The (1 1 0) surface of orthorhombic MnTiGeO5 (Pnnm, No. 58) was studied in r²SCAN+U, where its surface energy σ equals 0.70 J/m2.
The (01-13) surface of trigonal Pb3SbTe2 (P-3m1, No. 164) was studied in r²SCAN+rVV10, where its surface energy σ equals 0.41 J/m2.
The (2 1 0) surface of tetragonal CdZnSb3As (P41, No. 76) was studied in r²SCAN, where its surface energy σ equals 0.47 J/m2.
Within r²SCAN+rVV10, the (0 1 0) surface of monoclinic Ag6Sn3Ge3Si4P12 (Cm, No. 8) is found to have a surface energy σ of 1.08 J/m2.
The (1 1 -1) surface of monoclinic BiAsO3 (Cc, No. 9) was studied in r²SCAN, where its surface energy σ equals 0.49 J/m2.
The (3 3 1) surface of cubic Li2PtSi (F-43m, No. 216) was studied in r²SCAN, where its surface energy σ equals 0.92 J/m2.
The (110) surface of CdSe (P42/mnm) was studied in r²SCAN (remark: perhaps lowered by a distortion), where its surface energy σ equals 0.32 J/m2.
Within r²SCAN, the (1 1 0) surface of cubic NaBiTe2 (Fd-3m, No. 227) is found to have a surface energy σ of 0.30 J/m2.
The (0 0 1) surface of tetragonal LiHf3N4 (I4/mmm, No. 139) was studied in r²SCAN, where its surface energy σ equals 1.48 J/m2.
Within r²SCAN, the (1 1 0) surface of cubic Cu3GaS4 (P-43m, No. 215) is found to have a surface energy σ of 0.58 J/m2.
The (1 1 0) surface of cubic Sc3ZnO (Pm-3m, No. 221) was studied in PBEsol, where its surface energy σ equals 1.74 J/m2.
The (0 0 1) surface of monoclinic Ba4Sr4PbFe4Hf2O16Br6 (P2/m, No. 10) was studied in r²SCAN+U, where its surface energy σ equals 0.04 J/m2.
The (2 1 0) surface of cubic CoIr2S4 (Fd-3m, No. 227) was studied in r²SCAN+rVV10 (remark: may be polar), where its surface energy σ equals 1.50 J/m2.
The (210) surface of Ta2WSb (P42/mmc) was studied in r²SCAN+rVV10, where its surface energy σ equals 2.41 J/m2.
The (101) surface of ThPtSi3 (I4mm) was studied in r²SCAN, where its surface energy σ equals 1.29 J/m2.
The (001) surface of YMg5Al9C10 (Cm) was studied in r²SCAN, where its surface energy σ equals 1.39 J/m2.
The (5 0 1) surface of orthorhombic Be2Ga2O5 (Ima2, No. 46) was studied in PBEsol, where its surface energy σ equals 1.08 J/m2.
The (0001) surface of trigonal Li2In3Sn3 (P-3m1, No. 164) was studied in r²SCAN, where its surface energy σ equals 0.46 J/m2.
Within r²SCAN+rVV10, the (1 0 3) surface of tetragonal Hf2Si3 (I-4m2, No. 119) is found to have a surface energy σ of 2.10 J/m2.
Within r²SCAN, the (21-30) surface of trigonal MgBe25Te26 (P3, No. 143) is found to have a surface energy σ of 0.38 J/m2.
Within r²SCAN, the (01-12) surface of rhombohedral Na2BaW2O8 (R-3, No. 148) is found to have a surface energy σ of 0.31 J/m2.
Within r²SCAN+rVV10, the (1 0 1) surface of orthorhombic BSBr (P212121, No. 19) is found to have a surface energy σ of 0.12 J/m2.
The (10-1) surface of Rb3Au3Zn4 (P21/m) was studied in r²SCAN, where its surface energy σ equals 0.48 J/m2.
The (0 0 1) surface of tetragonal Li4CaLaInTe2 (P4/nmm, No. 129) was studied in r²SCAN, where its surface energy σ equals 0.31 J/m2.